Calculated properties

1. Rb$_{2}$LiAuH$_{6}$ (I4/mmm), uniaxial [100] strain of +1%, laterally clamped: HSE06 hybrid DFT (remark: doubtful: two programs disagree under PBEsol) conduction-band effective mass 0.90 m₀
2. AlGaPbBr$_{6}$ (R3), under uniaxial strain of +0.5% in the [11$\bar{2}$0] direction: r2SCAN+D3(BJ) (remark: doubtful: the result may have an error that comes from the set-up or the analysis) conduction-band effective mass 1.96 m₀
3. CuHS (Aem2): rSCAN conduction-band effective mass 0.25 m₀
4. Pb$_{4}$SSe$_{2}$Te (C2/m), -0.75% equibiaxial strain in (001): r2SCAN meta-GGA conduction-band effective mass 0.16 m₀